Crystal & Symmetry & System & Theory & Remark & Surface energy γ [J/m²] \\
\hline
chalcopyrite AGSe & I$\bar{4}$2d & (102) surface & r2SCAN+rVV10 & - & 0.51 \\
Tb$_{2}$SiO$_{4}$Se & Pbcm & (100) surface & DFT-r2SCAN & - & 0.71 \\
Sb$_{3}$AsTe$_{6}$ & Cm & (40$\bar{1}$) surface & r2SCAN+D4 & - & 0.26 \\
HfGe$_{7}$Si$_{16}$S$_{48}$ & C2 & (311) surface & DFT-r2SCAN & - & 0.26 \\
InGeTe$_{3}$ & R$\bar{3}$ & (10$\bar{1}$7) surface & DFT-r2SCAN & - & 0.13 \\
TiCo$_{4}$Ge$_{3}$ & P4/mmm & (101) surface & DFT-r2SCAN & - & 1.74 \\
CuTeSe & P213 & (100) surface & RPBE & - & 0.03 \\
lanthanum monogermanide & Pnma & (210) surface & DFT-r2SCAN & - & 0.81 \\
BaPd$_{2}$Zn$_{2}$ & Fddd & (111) surface & DFT-r2SCAN & - & 0.70 \\
NaHf$_{4}$N$_{5}$ & I4/m & (310) surface & DFT-r2SCAN & - & 1.43 \\
Fe4Co & I4/m & (110) surface & DFT-r2SCAN & - & 2.60 \\
La$_{3}$In$_{2}$ & Immm & (101) surface & DFT-r2SCAN & perhaps lowered by a distortion & 0.89 \\
RhSbS & P2$_{1}$3 & (100) surface & r2SCAN+rVV10 & - & 1.30 \\
Ti$_{2}$CuSi$_{2}$ & C2/m & (311) surface & DFT-r2SCAN & - & 1.95 \\
spinel magnesium thiochromite & - & (111) surface & DFT-r2SCAN & - & 1.13 \\
Pd$_{2}$Au$_{3}$In$_{3}$ & P$\bar{6}$2m & (11$\bar{2}$1) surface & RPBE & - & 0.50 \\
Na$_{7}$Sr$_{8}$Mn$_{8}$CoH$_{48}$ & P1 & (100) surface & DFT-r2SCAN & - & 0.39 \\
Lu$_{5}$NiPb$_{3}$ & P6$_{3}$/mcm & (21$\bar{3}$0) surface, spin-paired calculation & r2SCAN+rVV10 & - & 1.30 \\
HfGe15Te8Se8 & P1 & (001) surface & DFT-r2SCAN & may be polar & 0.24 \\
alpha-GeSe & Pnma & (001) surface & r2SCAN+D4 & - & 0.31 \\
AgCu$_{2}$SbSe$_{4}$ & I$\bar{4}$ & (213) surface & r2SCAN+rVV10 & - & 0.46 \\
KBa$_{3}$Ga$_{5}$Se$_{10}$Cl$_{2}$ & P1 & (100) surface & r2SCAN+rVV10 & - & 0.46 \\
WSi & P2$_{1}$3 & (221) surface & DFT-r2SCAN & - & 2.57 \\
ordered AgInTe$_{0.5}$Se$_{1.5}$ & C2 & (101) surface & r2SCAN+rVV10 & - & 0.46 \\